Computed values

When a (001) film of CdHgTe2 (about 12 Å thick (on the ordered crystal's own axes)) is calculated with PBEsol, the ionization energy is 4.81 eV. We ran MS-PBEl on a 2D slab of tin(II) bromide [P-3m1] (1-layer) and found that its ionization energy is 6.47 eV.